single sulfur solute atom on a substitutional site 4.4 Å below the (111) surface of iridium by RPBE on rescaled rev-vdW-DF2 geometries (remark: the same calculation in rev-vdW-DF2 missed its lab check on pure metals) -> reaction energy for substituting S for Ir, consuming H₂S(g) and releasing H₂(g) and Ir(s) 2.84 eV
(100) face of palladium with one phosphorus atom incorporated substitutionally in its first atomic layer by BEEF-vdW on rescaled rev-vdW-DF2 geometries (remark: the same calculation in rev-vdW-DF2 missed its lab check on pure metals) -> energy change on replacing one palladium atom with phosphorus drawn from gaseous PH₃ less 3/2 H₂, the removed atom going to solid palladium -1.83 eV, energy of segregation from the corresponding site 3.9 Å deep to this site (negative if favorable) -0.77 eV
single B-for-Ta substitution 3.3 Å deep in the N-terminated ε-TaN(101̄1) slab, B does not stay on-site when relaxed by r²SCAN+rVV10 on rescaled rev-vdW-DF2 geometries (remark: the same calculation in rev-vdW-DF2 missed its lab check on pure metals) -> energy change on replacing one tantalum atom with boron drawn from gaseous BH₃ less 3/2 H₂, the removed atom going to solid tantalum 2.97 eV
single Cl-for-Ru substitution 4.3 Å under the terminating Al plane of RuAl(100) by RPBE on rescaled rev-vdW-DF2 geometries (remark: the same calculation in rev-vdW-DF2 missed its lab check on pure metals) -> E_sub (Cl from HCl(g) − ½H₂(g), Ru to Ru(s)) 3.90 eV
single Cl-for-Si substitution in the terminating Si plane of NbSi₂(101̄2), Cl does not stay on-site when relaxed by rev-vdW-DF2 (remark: this method missed its lab check on pure metals) -> E_sub (Cl from HCl(g) − ½H₂(g), Si to Si(s)) -1.00 eV, energy of segregation from the corresponding site 4.1 Å deep to this site (negative if favorable) -3.63 eV
O in place of one N atom 4.3 Å below the TiN(100) surface by BEEF-vdW on rescaled rev-vdW-DF2 geometries (remark: the same calculation in rev-vdW-DF2 missed its lab check on pure metals; run without spin, though it may be magnetic) -> substitution energy (O taken from gaseous H2O minus H2, N returned to gaseous NH3 minus 3/2 H2) -0.12 eV
one tungsten atom replacing silicon in the outermost plane of the silicon-terminated (111) face of TiSi₂ in the C54 structure, axes chosen so that a < b < c by rev-vdW-DF2 (remark: this method missed its lab check on pure metals; the clean surface is partly reconstructed) -> substitution energy of W for Si relative to bulk W and bulk Si 2.56 eV, energy of segregation from the corresponding site 4.4 Å deep to this site (negative if favorable) 0.62 eV
Zn in place of one Rh atom 1.2 Å below the Rh(110) surface by BEEF-vdW on rescaled rev-vdW-DF2 geometries (remark: the same calculation in rev-vdW-DF2 missed its lab check on pure metals) -> substitution energy of Zn for Rh relative to bulk Zn and bulk Rh -0.76 eV, energy of segregation from the corresponding site 5.2 Å deep to this site (negative if favorable) -0.19 eV
(110) face of copper with one molybdenum atom incorporated substitutionally in its first atomic layer by rev-vdW-DF2 (remark: this method missed its lab check on pure metals; magnetic, but relaxed without spin) -> substitution energy of Mo for Cu relative to bulk Mo and bulk Cu 2.72 eV, energy of segregation from the corresponding site 3.7 Å deep to this site (negative if favorable) 1.00 eV
Ag in place of one Mo atom 5.0 Å below the Si-terminated tetragonal MoSi2(112) surface by BEEF-vdW on rescaled rev-vdW-DF2 geometries (remark: the same calculation in rev-vdW-DF2 missed its lab check on pure metals) -> substitution energy of Ag for Mo relative to bulk Ag and bulk Mo 3.93 eV
(111) face of molybdenum with one bromine atom incorporated substitutionally in its first atomic layer, Br does not stay on-site when relaxed by BEEF-vdW on rescaled rev-vdW-DF2 geometries (remark: the same calculation in rev-vdW-DF2 missed its lab check on pure metals; metastable, as the impurity lies lower away from the site) -> E_sub (Br from HBr(g) − ½H₂(g), Mo to Mo(s)) -1.45 eV, energy of segregation from the corresponding site 5.2 Å deep to this site (negative if favorable) -5.62 eV
Pt in place of one Co atom 4.3 Å below the Co/Si-terminated CoSi(100) surface by BEEF-vdW on rescaled rev-vdW-DF2 geometries (remark: the same calculation in rev-vdW-DF2 missed its lab check on pure metals; the clean slab may be magnetic) -> formation energy of substitutional Pt on the Co site, referenced to solid Pt and ferromagnetic solid Co 0.67 eV